Q: What does PBEsol give for the band of the rock of NH2 bonded to Si (the 2nd highest in wavenumber of 3 such; one mode per cell) at the reacting site before the step N-H* + N-Hf(NH2)3* → (N)2Hf(NH2)2* + NH3 (earlier: HfCl4 binds at N-H and loses Cl as HCl, then NH3 replaces the grafted group's Cl with NH2, releasing HCl (three times)) on β-Si3N4(0001) functionalized with NH2 at 6.0/nm² and NH at 6.0/nm² (lateral cell size 1.5 nm²) (remark: not checked against measurements)?
A: The IR intensity per cell with the field normal to the surface is 1.8 km/mol.

Task: estimate the TASK on r2SCAN geometries result for diamond-structure Ge (Fd-3m) in which V replaces 0.781% of the atoms (N_V = 3.4×10²⁰ cm⁻³) (periodically repeated neutral dopants, lattice constants fixed at the undoped r2SCAN values, no SOC, L-point conduction band edge) (remark: not checked against measurements).
Answer: mean energy of the majority-spin V d level in the conduction band above the valence band edge 1.13 eV, majority-spin conduction-band V d level, bottom relative to E_VBM 0.81 eV, maximum energy of the majority-spin V d-like conduction-band resonance above E_VBM 1.43 eV, occupation of the majority-spin V d level in the conduction band 0.0 % and share on V of the majority-spin V d level in the conduction band 50 %

Q: What does HSE06 give for an O vacancy near the interface of HfO2/SiO2 on the Si(110) substrate (0.1 Å into the amorphous HfO2 from interface 2, the first interface of SiO2 with HfO2, at a site bonded to 2 Hf + 1 Si, Fermi level at the VBM of Si, against O2 molecules) (remark: one site in one model; not checked against measurements)?
A: The formation energy, charge state +1 is 5.45 eV and the formation energy, charge state 0 is 6.23 eV.

Q: What does r2SCAN+rVV10 give for an adsorbed Ta monomer on compressively strained Al(111) (1.5%, biaxial) (remark: this method missed its lab check on metal adatoms)?
A: The adatom adsorption energy E_ads (gas-phase atom as zero, negative if bound) is -4.343 eV.